DFT results

formula; symmetry; functional; remark; net spin moment [μB per atom]
Nb5V7O30; Pm, #6; r²SCAN+rVV10; -; 0.00
Rb2HgH4; Fddd; r²SCAN; -; 0.00
Mg12Zn7Al2; P3; r²SCAN; -; 0.00
LiIn5Se8; Pmma; r²SCAN+rVV10; -; 0.00
Ca2Fe6O11; R32; r²SCAN+U; the magnetic order is undecided; 0.70
lanthanum oxybromide; P4/nmm, #129; r²SCAN+rVV10; -; 0.00
Cs3Sc8Th3Se16; P3m1, #156; PBEsol; -; 0.00
KHf4Ta2Sb3S18; C2/m, #12; r²SCAN; -; 0.00
ReIrAl3; Cmcm, #63; r²SCAN; -; 0.00
Cs2Au; P42/mnm; r²SCANh; -; 0.30
Sc8ThGe2S8; C2, #5; r²SCAN; -; 0.00
lanthanum dysprosium oxide; Pnma, #62; PBEsol; 4f moments left out; 0.00
Ba3MnO5; I4/mcm, #140; r²SCAN; -; 0.00
L12 Zr3Al; -; r²SCAN; -; 0.00
Ni2AlSi3; P-3m1, #164; r²SCAN; -; 0.00
B7C4N7; Cc, #9; r²SCAN; -; 0.00
CaMgMo6S8; P1, #1; r²SCAN; -; 0.00
Cu4Mg3WO8; R-3m, #166; HSE06; -; 0.00
NiAu7; Fm-3m; revTPSS; -; 0.00
Cs3ReO5; Cmcm; r²SCAN; -; 0.00
In2V3Cl8; P63/mmc, #194; r²SCAN+rVV10; the magnetic order is undecided; 0.00
C40 tantalum digermanide; -; r²SCAN; -; 0.00
SrCa2SnTe4; Fmm2, #42; r²SCAN; -; 0.00
KY2CuS4; Cmcm, #63; r²SCAN+rVV10; -; 0.00
BVO; P3212, #153; r²SCAN; -; 0.00
rubidium hexafluoroantimonate; R-3, #148; r²SCAN; -; 0.00
ScHf4Ti4N11; P-1, #2; r²SCAN; -; 0.00
LuNiAg; Cmcm, #63; r²SCAN; -; 0.00
TlSbO2; C2/c, #15; r²SCAN+rVV10; -; 0.00
Zr2O3Se; P4/nmm, #129; r²SCAN+rVV10; -; 0.00
Mn3V3O8; P2/c, #13; r²SCAN; -; 0.00
defect chalcopyrite HgGa2S4; I-4; r²SCAN+rVV10; -; 0.00